Computed values

amorphous form of InGaZnO4, O atom (of a hydroxyl; neighbours Zn at 1.93 Å (which has 4 O), Ga at 1.96 Å (6 O); H at 0.992 Å; 0.99 Å from the defect) at interstitial H (charge -1; as a hydroxyl; nearest metals Zn at 2.2 Å, Ga at 2.2 Å, Ga at 2.6 Å, Zn at 2.8 Å and In at 3.1 Å) / HSE06 on r²SCAN geometries (remark: such values missed their lab check; a learned potential made the glass; metals trap two of the electrons, and in HSE06 such forms are almost never as stable as charge +1; includes a lasting rearrangement of the glass; the sign means little, as η is near 1) / quadrupole coupling C_Q of ¹⁷O -4.61 MHz / field-gradient asymmetry η 0.95
amorphous multicomponent oxide with In, Ga and Zn cations in a mole ratio of 4:2:3, O atom (bonded to 2 In and 2 Zn; 3.38 Å from the defect) at interstitial H (charge -1; as H on metal; nearest metals Zn at 1.6 Å, In at 2.1 Å, In at 2.9 Å, In at 3.0 Å and In at 3.1 Å) / LAK on r²SCAN geometries (remark: such values missed their lab check; a learned potential made the glass; usually not the lowest form at this charge) / quadrupole coupling C_Q of ¹⁷O -1.64 MHz
amorphous In-Ga-Zn oxide (In:Ga:Zn = 5:1:6), O atom (bonded to 2 In and 2 Zn at 1.95 to 2.27 Å), defect-free, quenched sample 1 / r²SCAN with semicore states (remark: such values missed their lab check; a learned potential made the glass) / quadrupole coupling C_Q of ¹⁷O 1.18 MHz
amorphous multicomponent oxide with In, Ga and Zn cations in a mole ratio of 1:2:1, O atom (bonded to 3 Ga at 1.86 to 1.91 Å), defect-free, quenched sample 4 / r2SCAN meta-GGA (remark: such values missed their lab check; a learned potential made the glass) / quadrupole coupling C_Q of ¹⁷O 6.11 MHz / field-gradient asymmetry η 0.17
amorphous multicomponent oxide with In, Ga and Zn cations in a mole ratio of 1:4:1, O atom (bonded to 3 Ga; 3.88 Å from the defect) at an O vacancy (charge +2; the missing O was bonded to 1 In and 2 Ga; nearest metals Ga at 2.4 Å, In at 2.5 Å, Ga at 2.9 Å, Ga at 2.9 Å and Ga at 3.3 Å) / LAK on r²SCAN geometries (remark: such values missed their lab check; a learned potential made the glass) / quadrupole coupling C_Q of ¹⁷O 4.73 MHz
a-In-Zn-O (cation ratio In:Zn = 1:5), O atom (bonded to 4 Zn; 3.44 Å from the defect) at interstitial H (charge -1; as H on metal; nearest metals Zn at 1.7 Å, Zn at 1.9 Å, Zn at 2.3 Å, Zn at 2.6 Å and Zn at 3.1 Å) / HSE06 on r²SCAN geometries (remark: such values missed their lab check; a learned potential made the glass; usually not the lowest form at this charge) / quadrupole coupling C_Q of ¹⁷O -2.14 MHz
amorphous multicomponent oxide with In, Ga and Zn cations in a mole ratio of 3:1:2, O atom (bonded to 1 In and 3 Zn; 3.49 Å from the defect) at interstitial H (charge -1; as a hydroxyl; nearest metals Zn at 2.3 Å, In at 2.4 Å, In at 2.7 Å, In at 2.8 Å and In at 3.0 Å) / LAK on r²SCAN geometries (remark: such values missed their lab check; a learned potential made the glass; metals trap two of the electrons, and in HSE06 such forms are almost never as stable as charge +1; includes a lasting rearrangement of the glass) / quadrupole coupling C_Q of ¹⁷O -2.16 MHz
amorphous multicomponent oxide with In, Ga and Zn cations in a mole ratio of 3:2:1, O atom (bonded to 1 In, 1 Ga and 1 Zn at 1.86 to 2.13 Å), defect-free, quenched sample 1 / r²SCAN with semicore states (remark: such values missed their lab check; a learned potential made the glass) / quadrupole coupling C_Q of ¹⁷O 5.06 MHz
amorphous form of Ga2O3, O atom (bonded to 3 Ga; 3.61 Å from the defect) at an O vacancy holding one H (charge -1; as H on metal; the missing O was bonded to 3 Ga; nearest metals Ga at 1.3 Å, Ga at 1.8 Å, Ga at 2.5 Å, Ga at 3.0 Å and Ga at 3.1 Å) / HSE06 on r²SCAN geometries (remark: such values missed their lab check; a learned potential made the glass; metals trap two of the electrons, and in HSE06 such forms are almost never as stable as charge +1) / quadrupole coupling C_Q of ¹⁷O 6.33 MHz
a-Ga-Zn-O (cation ratio Ga:Zn = 2:1), O atom (bonded to 2 Ga and 1 Zn; 2.84 Å from the defect) at an O vacancy (charge +2; the missing O was bonded to 3 Ga; nearest metals Ga at 2.2 Å, Ga at 2.2 Å, Ga at 2.8 Å, Ga at 3.3 Å and Zn at 3.4 Å) / r2SCAN meta-GGA (remark: such values missed their lab check; a learned potential made the glass; includes a lasting rearrangement of the glass) / quadrupole coupling C_Q of ¹⁷O 5.67 MHz / field-gradient asymmetry η 0.89
amorphous multicomponent oxide with In, Ga and Zn cations in a mole ratio of 4:1:1, O atom (neighbours Zn at 1.98 Å (which has 4 O), In at 2.10 Å (5 O), Zn at 2.12 Å (5 O), In at 2.26 Å (6 O); 3.82 Å from the defect) at interstitial H (charge -1; as H on metal; nearest metals In at 1.8 Å, In at 2.0 Å, In at 2.4 Å, In at 3.2 Å and In at 3.6 Å) / LAK on r²SCAN geometries (remark: such values missed their lab check; a learned potential made the glass; the structure isn't a minimum in HSE06; usually not the lowest form at this charge; includes a lasting rearrangement of the glass) / quadrupole coupling C_Q of ¹⁷O 2.10 MHz / field-gradient asymmetry η 0.64
amorphous multicomponent oxide with In, Ga and Zn cations in a mole ratio of 2:1:2, O atom (bonded to 1 Ga and 2 Zn; 2.16 Å from the defect) at interstitial H (charge -1; as a hydroxyl; nearest metals Ga at 2.5 Å, Ga at 2.6 Å, Zn at 2.7 Å, Zn at 2.7 Å and Zn at 3.0 Å) / LAK on r²SCAN geometries (remark: such values missed their lab check; a learned potential made the glass; it may ionize in a larger cell; metals trap two of the electrons, and in HSE06 such forms are almost never as stable as charge +1; includes a lasting rearrangement of the glass) / quadrupole coupling C_Q of ¹⁷O 4.78 MHz
amorphous form of In2O3, O atom (bonded to 4 In; 2.93 Å from the defect) at interstitial H (charge +1; as a hydroxyl; nearest metals In at 2.6 Å, In at 2.6 Å, In at 2.6 Å, In at 3.1 Å and In at 3.5 Å) / LAK on r²SCAN geometries (remark: such values missed their lab check; a learned potential made the glass; the sign means little, as η is near 1) / quadrupole coupling C_Q of ¹⁷O 1.54 MHz
amorphous multicomponent oxide with In, Ga and Zn cations in a mole ratio of 1:1:4, O atom (bonded to 1 Ga and 2 Zn; 3.23 Å from the defect) at an O vacancy (charge 0; the missing O was bonded to 4 Zn; nearest metals Zn at 1.7 Å, Zn at 1.8 Å, Zn at 2.0 Å, Zn at 2.1 Å and Zn at 2.8 Å) / r2SCAN meta-GGA (remark: such values missed their lab check; a learned potential made the glass) / quadrupole coupling C_Q of ¹⁷O 3.97 MHz / field-gradient asymmetry η 0.38
a-Ga-Zn-O (cation ratio Ga:Zn = 5:1), O atom (bonded to 3 Ga at 1.84 to 1.95 Å), defect-free, quenched sample 1 / HSE06 on r²SCAN geometries (remark: such values missed their lab check; a learned potential made the glass) / quadrupole coupling C_Q of ¹⁷O 5.48 MHz
amorphous multicomponent oxide with In, Ga and Zn cations in a mole ratio of 5:1:3, O atom (bonded to 1 Ga and 2 Zn; 3.51 Å from the defect) at interstitial H (charge +1; as a hydroxyl; nearest metals Ga at 2.4 Å, Zn at 2.5 Å, Zn at 2.6 Å, Zn at 3.1 Å and Ga at 3.2 Å) / LAK on r²SCAN geometries (remark: such values missed their lab check; a learned potential made the glass; includes a lasting rearrangement of the glass) / quadrupole coupling C_Q of ¹⁷O 3.20 MHz